Simulation summary

Ga4S2SeTe, freestanding sheet by DFT (LDA) (remark: doubtful: it includes the strain energy of another functional's geometry) -> energy of mixing from Ga2SeS and Ga2TeS as such sheets 7.615 meV/atom